First-principles data

According to r²SCAN, AlSb on amorphous SiO2 (remark: a learned potential made the glass) has an effective work function of the metal on the dielectric of 4.287 eV, a Φ_m of the separated electrode of 4.457 eV and a work of separation W_sep without relaxation of 0.508 J/m^2.
According to r²SCAN, a-Al₂O₃ with a Ca₃Ta overlayer (remark: a learned potential made the glass; this method failed a lab check: effective work function on HfO₂) has an effective work function of the metal on the dielectric of 3.313 eV.